Simulation summary

Compound	Space group	measured	Functional	Result
orthorhombic SrBa	Cmmm	-	DFT-r2SCAN	ε$_{1}$ at 633 nm -5.2; absorptive part ε$_{2}$ of the complex permittivity for 633 nm light 7.1
rhombohedral InPd$_{3}$Sr$_{2}$	R$\bar{3}$m	-	DFT-r2SCAN	unsigned quadrupole coupling constant (QCC) of Pd 144 MHz; highest Pd NQR frequency 42.1 MHz; principal EFG component V$_{zz}$ at the In site -7.68 ×10²¹ V/m²; η$_{Q}$(In) 0.00; unsigned quadrupole coupling constant (QCC) of In 143 MHz; highest In NQR frequency 23.9 MHz
orthorhombic Mn	Cmcm	-	DFT-r2SCAN	d$_{NN}$(Mn–Mn) 2.69 Å
orthorhombic Sr$_{2}$GeSi	Amm2	-	DFT-r2SCAN	density of states at the Fermi level 0.27 per eV per atom
monoclinic HfAc$_{2}$Cs$_{2}$S$_{6}$	C2/m	-	r2SCAN+rVV10	volume per atom 34 Å3/atom
hexagonal Sn$_{4}$Th$_{5}$	P6$_{3}$/mcm	-	DFT-r2SCAN	ρλ along the worst axis 46.3 ×10⁻¹⁶ Ω m²
triclinic Ti$_{4}$Fe$_{6}$O$_{15}$	P$\bar{1}$	-	r2SCAN+U	net magnetization 0.71 T
monoclinic GaCo$_{4}$Fe	C2/m	-	DFT-r2SCAN	number of electrons in occupied 4p states per Ga atom 2.8; Ga 4p-band center vs. E$_{F}$ (occupied states) -4.42 eV
orthorhombic AlIrCoY$_{2}$	Imm2	-	DFT-r2SCAN	logarithmic volume derivative of the magnetic moment 2.56; bulk modulus of elasticity 107 GPa
K-dawsonite (KAl(CO$_{3}$)(OH)$_{2}$)	-	refractive index 1.502 (at 589 nm, least principal value)	r2SCAN shifted to the HSE06 gap	refractive index in the long-wavelength limit 1.55; ε$_{∞}$ 2.41; index of refraction at 589 nm 1.56; Δn(λ → ∞) 0.115; birefringence value (Δn) at λ = 589 nm 0.121; Abbe number V$_{d}$ 75
monoclinic VSrNaO$_{4}$	P2$_{1}$/c	-	DFT-r2SCAN	number of electrons in occupied 3d states per V atom 3.0; vanadium 3d band centre (filled states only, valence band top at zero) -2.79 eV; number of electrons in occupied 2p states per O atom 5.0; oxygen 2p band centre (filled states only, valence band top at zero) -1.69 eV
rhombohedral MnSe$_{2}$	R$\bar{3}$m	-	r2SCAN+rVV10	average Bader volume per Mn atom 10.1 Å3; average Bader volume per Se atom 27.2 Å3
hexagonal Al$_{13}$Au$_{9}$Ca$_{4}$	P$\bar{6}$m2	-	DFT-r2SCAN	ρλ along the worst axis 37.6 ×10⁻¹⁶ Ω m²
Bf-TiB	-	-	DFT-r2SCAN	average Bader volume per Ti atom 9.7 Å3; average Bader volume per B atom 11.4 Å3
orthorhombic Al$_{4}$PtMg	Cmcm	-	DFT-r2SCAN	volume per atom 18 Å3/atom
orthorhombic CsAsH$_{2}$	Pmmn	-	DFT-HSE06	calculated band gap E$_{g}$ 2.5 eV